Computed values

- Ba2Y(BO3)2Cl (P2_1/m, No. 11): DFT-r2SCAN hydrostatic bulk modulus 70.8 GPa
- CsLaP4O12 (P2_1, No. 4): DFT-r2SCAN hydrostatic bulk modulus 45.2 GPa
- SrAgSbSe3 (P2_1/m, No. 11): r2SCAN+rVV10 hydrostatic bulk modulus 40.9 GPa
- indium(III) phosphite (In2(HPO3)3) (P6_3/m, No. 176): DFT-r2SCAN hydrostatic bulk modulus 17.5 GPa
- C10H8CdN2O4S (P-42_1m, No. 113): r2SCAN+rVV10 hydrostatic bulk modulus 37.3 GPa